GeTe, sheet
functional: LDA
hole mass (harmonic mean over directions): 0.086 m_e
mean in-plane Young's modulus of the sheet: 52.29 N/m